Computed values

OV (q = 0) with three side-site C atoms in zinc-blende SiC under applied strain components of +2%, +2% and −2%
functional: ΔSCF r2SCAN
no-phonon line energy: 0.8541 eV